First-principles data

| compound | case | method | remark | ¹⁷⁷Hf isotropic hyperfine parameter a_iso [MHz] | dipolar ¹⁷⁷Hf hyperfine coupling constant T (A∥ = a_iso + 2T) [MHz] |
|---|---|---|---|---|---|
| monoclinic HfO2 | cobalt in an interstitial position, charge +1, spin 1, about Ci symmetry, nucleus: Hf with 7 O at 2.03 to 2.27 Å, 4.7 Å from the atom with the most spin, mean of 2 alike | r2SCAN on HSE06 geometries | hardly checked against measurements for such a metal; the isotropic part lacks core polarization | 1.56 | 0.20 |